Simulation summary

| formula | symmetry | method | result |
|---|---|---|---|
| Ta2Mn3Si | P6_3/mmc | PBEsol+DMFT | largest screened d-shell local moment in the paramagnetic phase 0.898 Bohr magnetons; largest equal-time local magnetic moment of any d shell 2.129 Bohr magnetons; ratio of the quasiparticle effective mass to the band mass 2.029 |
| K2NiF4-type K2CoF4 | I4/mmm | PBEsol+DMFT | largest screened d-shell local moment in the paramagnetic phase 2.923 Bohr magnetons; largest equal-time local magnetic moment of any d shell 2.936 Bohr magnetons |